We ran AFQMC on ZnCN2 (R-3m) and found that its cohesive energy is 4.705 eV/atom.